DFT results

r2SCAN meta-GGA run on Y4ZnSe2S (P2/m) finished: hyperbolic spectral bandwidth Δ(ħω) = 0.00 eV, mean ε2 over 800–2500 nm (interband only, no Drude term) = 23
r2SCAN meta-GGA run on BaZn2Ga2 (P4/nmm) finished: hyperbolic spectral bandwidth Δ(ħω) = 0.00 eV, mean ε2 over 800–2500 nm (interband only, no Drude term) = 23
r2SCAN+rVV10 run on Y6Si2SbSe3 (C2/m) finished: hyperbolic spectral bandwidth Δ(ħω) = 0.00 eV, mean ε2 over 800–2500 nm (interband only, no Drude term) = 5.1
r2SCAN meta-GGA run on Ni2Cu2Ga (C2/m) finished: hyperbolic spectral bandwidth Δ(ħω) = 0.00 eV, mean ε2 over 800–2500 nm (interband only, no Drude term) = 21
r2SCAN meta-GGA run on TiNb2Sn (P4_2/mmc) finished: hyperbolic spectral bandwidth Δ(ħω) = 0.00 eV, mean ε2 over 800–2500 nm (interband only, no Drude term) = 43
r2SCAN meta-GGA run on Y2Pt4CuGe3 (P-4m2) finished: hyperbolic spectral bandwidth Δ(ħω) = 0.00 eV, mean ε2 over 800–2500 nm (interband only, no Drude term) = 32
r2SCAN meta-GGA run on Hf3NbPd2 (P4/mmm) finished: hyperbolic spectral bandwidth Δ(ħω) = 0.00 eV, mean ε2 over 800–2500 nm (interband only, no Drude term) = 43
r2SCAN meta-GGA run on YNiRuGa2 (I-4m2) finished: hyperbolic spectral bandwidth Δ(ħω) = 0.00 eV, mean ε2 over 800–2500 nm (interband only, no Drude term) = 30
r2SCAN meta-GGA run on Sr3Au2Sn (P4/mmm) finished: hyperbolic spectral bandwidth Δ(ħω) = 0.00 eV, mean ε2 over 800–2500 nm (interband only, no Drude term) = 18
r2SCAN meta-GGA run on Sr3Ge2Si2 (Immm) finished: hyperbolic spectral bandwidth Δ(ħω) = 0.00 eV, mean ε2 over 800–2500 nm (interband only, no Drude term) = 17
r2SCAN meta-GGA run on BaZn2Ga3 (P6/mmm) finished: hyperbolic spectral bandwidth Δ(ħω) = 0.00 eV, mean ε2 over 800–2500 nm (interband only, no Drude term) = 41
r2SCAN meta-GGA run on BaMg4Al (Pmma) finished: hyperbolic spectral bandwidth Δ(ħω) = 0.00 eV, mean ε2 over 800–2500 nm (interband only, no Drude term) = 40
r2SCAN meta-GGA run on LaYCuAg (P4mm) finished: hyperbolic spectral bandwidth Δ(ħω) = 0.00 eV, mean ε2 over 800–2500 nm (interband only, no Drude term) = 33
r2SCAN meta-GGA run on Ca2Ag3GaAl4 (P-4m2) finished: hyperbolic spectral bandwidth Δ(ħω) = 0.00 eV, mean ε2 over 800–2500 nm (interband only, no Drude term) = 30
r2SCAN meta-GGA run on Ba2Rh5Ga4 (Fmmm) finished: hyperbolic spectral bandwidth Δ(ħω) = 0.00 eV, mean ε2 over 800–2500 nm (interband only, no Drude term) = 35
r2SCAN meta-GGA run on Y2Zn5Al (Cmcm) finished: hyperbolic spectral bandwidth Δ(ħω) = 0.00 eV, mean ε2 over 800–2500 nm (interband only, no Drude term) = 40